| crystal | symmetry | case | method | V/N [Å^3/atom] |
|---|---|---|---|---|
| rhombohedral ScBiSbInO₆ | No. 146 | 8 GPa | r²SCAN | 13.2 |
| monoclinic SiSSe | No. 12 | 2 GPa | rVV10 | 23.9 |